| Formula | Case | Functional | Mean length of the Te atom's bonds to the host (in an adatom's place) [Å] | Mean tellurium–host bond length at a threefold site in the top atomic layer [Å] | Mean Te–host bond distance with Te in the 3rd atomic layer [Å] | ⟨d(Te–host)⟩, layer 5 [Å] |
|---|---|---|---|---|---|---|
| (2×2) reconstruction of clean GaAs(111)B | neutral Te atom on As's site, cell cross-section 1.66 nm² parallel to the surface | r2SCAN+rVV10 | 2.78 | 2.65 | 2.70 | 2.70 |